Simulation summary

Nb5WC3N3 in P3m1, trigonal; DFT (r2SCAN); ab-plane electron-phonon resistivity at 300 K: 25.38 uOhm cm; c-axis electron-phonon resistivity at 300 K: 67.59 uOhm cm; total EPC strength λ: 0.390; electron mean free path (EMFP) at 300 K: 6.106 nm
SrAgP in P-6m2, hexagonal; DFT (PBEsol) (remark: doubtful: two programs disagree under PBEsol); ab-plane electron-phonon resistivity at 300 K: 92.61 uOhm cm
Hf2PdN in R3m, rhombohedral; DFT (r2SCAN); ab-plane electron-phonon resistivity at 300 K: 47.66 uOhm cm; c-axis electron-phonon resistivity at 300 K: 224.6 uOhm cm; total EPC strength λ: 0.729; electron mean free path (EMFP) at 300 K: 2.732 nm
Hf4AuSiC2 in P-6m2, hexagonal; DFT (r2SCAN); ab-plane electron-phonon resistivity at 300 K: 33.61 uOhm cm; c-axis electron-phonon resistivity at 300 K: 107.1 uOhm cm; total EPC strength λ: 0.501; electron mean free path (EMFP) at 300 K: 4.888 nm
Ti6GaC in R-3, rhombohedral; DFT (PBEsol) (remark: doubtful); ab-plane electron-phonon resistivity at 300 K: 147.3 uOhm cm; c-axis electron-phonon resistivity at 300 K: 99.51 uOhm cm; total EPC strength λ: 0.554; electron mean free path (EMFP) at 300 K: 1.569 nm
Mg3Ca in P6_3/mmc, hexagonal; DFT (PBEsol); ab-plane electron-phonon resistivity at 300 K: 11.58 uOhm cm; c-axis electron-phonon resistivity at 300 K: 15.80 uOhm cm; total EPC strength λ: 0.295; electron mean free path (EMFP) at 300 K: 10.94 nm
AuPd3 in I4/mmm, tetragonal, on the lattice of AuCu3; DFT (PBEsol); ab-plane electron-phonon resistivity at 300 K: 4.509 uOhm cm; c-axis electron-phonon resistivity at 300 K: 6.284 uOhm cm; total EPC strength λ: 0.175; electron mean free path (EMFP) at 300 K: 19.23 nm
Au6Ag in P4/mmm, tetragonal; DFT (r2SCAN); ab-plane electron-phonon resistivity at 300 K: 5.297 uOhm cm; c-axis electron-phonon resistivity at 300 K: 5.997 uOhm cm; total EPC strength λ: 0.156; electron mean free path (EMFP) at 300 K: 32.63 nm
In3NAs2 in P3m1, trigonal, +3% uniaxial strain along [0001]; DFT (PBEsol) (remark: doubtful); ab-plane electron-phonon resistivity at 300 K: 62.10 uOhm cm; c-axis electron-phonon resistivity at 300 K: 149.0 uOhm cm; total EPC strength λ: 0.166; electron mean free path (EMFP) at 300 K: 11.53 nm
NbV2B6 in P6/mmm; DFT (r2SCAN); ab-plane electron-phonon resistivity at 300 K: 13.99 uOhm cm; c-axis electron-phonon resistivity at 300 K: 9.401 uOhm cm; total EPC strength λ: 0.447; electron mean free path (EMFP) at 300 K: 6.723 nm
HfRhP in P-62m, hexagonal, on the lattice of TaRhP; DFT (r2SCAN); ab-plane electron-phonon resistivity at 300 K: 152.2 uOhm cm; c-axis electron-phonon resistivity at 300 K: 130.4 uOhm cm; total EPC strength λ: 0.676; electron mean free path (EMFP) at 300 K: 2.427 nm
Mg2Y2Au2AgZn in P-4m2, tetragonal; DFT (r2SCAN); ab-plane electron-phonon resistivity at 300 K: 28.40 uOhm cm; c-axis electron-phonon resistivity at 300 K: 28.55 uOhm cm; total EPC strength λ: 0.648; electron mean free path (EMFP) at 300 K: 4.633 nm